Calculated properties

At the DFT (PBE) level, Ru2Pt (Immm) shows an electronic DOS in a window of about ±0.2 eV centered on the Fermi energy of 0.782 states/eV per atom and a mean Fermi speed of 5.056 10⁵ m/s.